Simulation summary

formula	symmetry	method	E_f [eV/atom]
Cr2S5Sn2	P-3m1	r²SCAN+rVV10	-0.63
NaLuGe	P63/mmc	r2SCAN	-0.54
CuFeLa2O6	R-3	r²SCAN+U	-2.57
N4Nb5	P31m	r²SCAN+rVV10	-1.27